compound & symmetry & case & functional & result \\
\hline
4H-SiC & P6$_3$mc & nearest-neighbor $\mathrm{P_{Si}}$–$\mathrm{V_{Si}}$ pair, 4H polytype, charge 0, spin 3/2, on the hexagonal site of Si and the quasi-cubic site of Si, about Cs symmetry, nucleus: C with 1 P at 1.75 Å and 2 Si at 1.86 Å, 3.4 Å from the atom with the most spin & HSE06 hybrid DFT & isotropic ¹³C hyperfine coupling constant 42.2 MHz; ¹³C anisotropic hyperfine parameter b (A∥ = a + 2b) 11.9 MHz; N↑ − N↓ in the atom's Voronoi cell 0.392 electrons; PAW-sphere s spin population of the atom 0.024 electrons; N$_p$↑ − N$_p$↓ in the atom's PAW sphere 0.206 electrons \\
diamond (C) & - & point defect $\mathrm{Cl_{C}}$, charge -1, spin 1, about C2v symmetry, nucleus: C with 4 C at 1.53 to 1.54 Å, 3.72 Å from the atom with the most spin, mean of 4 alike & PBEsol on HSE06 geometries & isotropic ¹³C hyperfine coupling constant 8.73 MHz; ¹³C anisotropic hyperfine parameter b (A∥ = a + 2b) 0.56 MHz; N↑ − N↓ in the atom's Voronoi cell 0.011 electrons \\